DFT results

a-Si2N2O, reaction Si-O + HBr → Si-Br + H-O of one molecule with one Si-O bond, attack at the Si of one SiO3N1 unit, 1.6 Å bond taken as typical, leaving O shared by 2 Si with a bridging angle of 145°
functional: rev-vdW-DF2 on r2SCAN+rVV10 geometries
remark: barely checked against measurements; a learned potential made the glass; other bonds change too; probably about 0.2 eV too low, to judge by coupled cluster on molecules; the attacked bond doesn't fully break
E_TS (vs. free gas + empty glass): 3.71 eV
energy barrier relative to the most stable pre-reaction complex at the bond: 0.95 eV

adsorbate reaction HCl* + O* ⟶ OH* + Cl* on the (110) surface of tungsten
functional: harmonic transition-state theory on RPBE//rev-vdW-DF2
remark: no saddle, as the path falls straight to the products
log10 of the forward rate constant in site⁻¹ s⁻¹ at 200 °C and unit coverages: 12.2
log10 of the forward rate constant in site⁻¹ s⁻¹ at 300 °C and unit coverages: 12.1
log10 of the forward rate constant in site⁻¹ s⁻¹ at 400 °C and unit coverages: 12.0
base-10 logarithm of the per-site reverse rate constant in s⁻¹ at 300 °C and unit coverages: 6.6

isolated Kr⁰–Sn⁰ atom pair, lowest state found, positive when the dipole vector (− to +) points toward Sn
functional: scalar-relativistic r2SCAN
dipole moment at a separation of 0.3 Å: -2.47 D
dipole moment at a separation of 0.35 Å: -4.82 D
dipole moment at a separation of 0.4 Å: 1.73 D
dipole moment at a separation of 0.45 Å: -3.80 D
dipole moment at a separation of 0.5 Å: -1.97 D
dipole moment at a separation of 0.6 Å: -2.63 D

amorphous 4:2:3 indium-gallium-zinc oxide, In atom (neighbours O at 2.09, 2.09, 2.12, 2.17 and 2.20 Å; nearest metal In at 3.05 Å; 2.41 Å from the defect) at interstitial H (charge +1; as a hydroxyl; nearest metals Zn at 2.4 Å, In at 2.4 Å, In at 2.7 Å, In at 2.8 Å and In at 3.0 Å)
functional: r2SCAN
remark: not checked against measurements; a learned potential made the glass; without the cell's charged background, about 0.2 eV higher per unit of positive charge; with the core hole its sign may differ
initial-state ΔBE(In 1s) vs. the In mean in the defect-free film: -0.20 eV
initial-state ΔBE(In 1s) vs. the same atom without the defect: 0.44 eV

B solute at the Σ9(221)[1-10] STGB in fcc Cu, 0.77 nm² per solute atom
functional: r2SCAN
remark: this method missed its lab check
solute binding energy at the most stable site relative to an interstitial site in bulk Cu, negative if bound: -1.36 eV

clean Si(001)-2×1 having a lone phosphorus atom in the subsurface position just under the site, reaction PH3(g) → PH2* + H* (dissociative adsorption) at the two atoms of one dimer (bare Si and bare Si), surface supercell of 2.36 nm²
functional: transition-state theory on RPBE//r2SCAN+rVV10
remark: r2SCAN+rVV10 missed its lab check on barriers; the adsorbed state is at another site
log10 of the surface reaction rate constant in s⁻¹, starting from the adsorbed state, at 400 °C: 7.4
log10 of the surface reaction rate constant in s⁻¹, starting from the adsorbed state, at 600 °C: 8.5
log10 of the surface reaction rate constant in s⁻¹, starting from the adsorbed state, at 800 °C: 9.1
log10 of the surface reaction rate constant in s⁻¹, starting from the adsorbed state, at 1000 °C: 9.6

first TS in the aqueous-phase, NH3-promoted hydrolysis of the Si-O bond of SiO2 modeled as the cluster Si(OSiH3)F2-OSiH3, 3 further explicit waters, etchant at 1 mol/L, associative path; at this point: Si-O forms and H transfer
functional: ωB97M-V/SMD//B3LYP-D4
bond order (Wiberg) of the Si–O linkage to the departing fragment: 0.74
charge of the central Si in Knizia's intrinsic atomic orbital scheme: 2.02 e
leaving-oxygen IAO charge: -1.01 e
Wiberg bond index of the forming Si–O bond: 0.20

amorphous Al2O3 with 7.2 OH per nm², bis(cyclopentadienyl)dihydridomolybdenum adsorbed on a full inhibitor layer of bis(dimethylamino)dimethylsilane (bound by SiMe2(NMe2)2 + H* → SiC4H12N* + C2H7N; 1.8 per nm²), less one molecule per cell,, 1.11 nm² cell
functional: transition-state theory on ωB97M-V//r2SCAN+rVV10
remark: not checked against measurements; one patch of a glass that a learned potential made; the slab has a lower form; with estimated vibrations
Arrhenius E_a for molecular desorption at 250 °C: 1.12 eV
log10 of the first-order rate constant for molecular desorption in s⁻¹ at 150 °C: 3.6
log10 of the first-order rate constant for molecular desorption in s⁻¹ at 250 °C: 6.2
log10 of the first-order rate constant for molecular desorption in s⁻¹ at 350 °C: 7.9